Simulation summary

r2SCAN+rVV10 predicts that the (10-11) surface of InSnTe<sub>2</sub> [R-3m, rhombohedral] has a workfunction of 4.3 eV.
r2SCAN predicts that the (210) surface of ZrPdGe [Pnma] has a workfunction of 4.3 eV.
r2SCAN predicts that the (001) surface of TcZnSn<sub>4</sub> [I4/mcm, tetragonal] has a workfunction of 4.1 eV.
r2SCAN predicts that the (001) surface of ZrNbSi [Pnma, orthorhombic] has a workfunction of 3.8 eV.
r2SCAN gives the (107) surface of Re<sub>3</sub>Ni<sub>4</sub> [I4/mmm, tetragonal] (non-spin-polarized) a workfunction of 5.3 eV.
r2SCAN gives the (10-12) surface of Y5Pt3 [P63/mcm] a workfunction of 3.2 eV.
r2SCAN gives the (107) surface of Ti<sub>4</sub>Cd<sub>3</sub> [I4/mmm, tetragonal] a workfunction of 4.3 eV.
r2SCAN predicts that the (001) face of monoclinic Ni₃ZnB₂ [C2/m, no. 12] (spin-unpolarized) has a workfunction of 3.7 eV.
r2SCAN predicts that the (110) surface of Pt<sub>4</sub>Au<sub>5</sub> [I4/mmm, tetragonal] has a workfunction of 5.5 eV.
r2SCAN+rVV10 gives the (001) surface of Sn<sub>3</sub>Te [P4/mmm, tetragonal] a workfunction of 4.3 eV.
r2SCAN+rVV10 gives the (010) surface of TaW<sub>2</sub> [Fmmm, orthorhombic] a workfunction of 4.9 eV.
r2SCAN gives the (101) surface of Na2Pt4Sb3 [Cmce] a workfunction of 4.1 eV.